DFT results

Crystal & Space group & Case & Functional & Remark & E$_f$ [eV] \\
\hline
AlB$_5$P$_5$As & Pm & neutral vacant P site (site 2 of 5), 24-atom supercell, elemental reference states & r2SCAN meta-GGA & doubtful: the cell, or its vacuum, may be too small for this result & 5.0 \\
Hf$_2$TiCu$_4$Si$_4$ & C2/m & neutral vacant Cu site, 33-atom supercell, elemental reference states & HSE06 hybrid DFT & doubtful: it includes the strain energy of another functional's geometry & 0.6 \\
MgSnIn4Se8 & R3m & neutral Se vacancy (next to 3 In and 1 Sn), 28-atom cell, from the pure elements & r2SCAN meta-GGA & - & 1.0 \\
TaRuPtPd & Pmmm & neutral O in an interstitial position, 32-atom supercell, elemental reference states & DFT (PBEsol) & - & 0.4 \\
PtAu$_3$ & Pmmm & neutral Pt-on-Au antisite defect (next to 8 Au and 4 Pt), 32-atom cell, Pt-rich growth conditions & HSE06 hybrid DFT & doubtful: it includes the strain energy of another functional's geometry & 0.2 \\
TiCo2NiSi5 & P3m1 & neutral Ni-on-Co antisite (next to 5 Si and 3 Ti), 36-atom cell, from the pure elements & r2SCAN meta-GGA & - & -0.2 \\
Sc$_4$AgCu$_2$Zn & R$\bar{3}$m & neutral vacant Zn site, 32-atom supercell, elemental reference states & MACE-MPA-0 (machine-learned potential) & - & 1.5 \\
YIn6GaN8 & P-42m & neutral Li interstitial, 32-atom cell, from the pure elements & DFT (PBEsol) & - & -0.1 \\